DFT results

LiAgTe2F10 (P2/c, #13)
functional: r2SCAN+D4
energy of formation: -2.25 eV/atom

Na3CoO4 (Pmn21, #31)
functional: DFT (r2SCAN)
computed least direct gap: 1.14 eV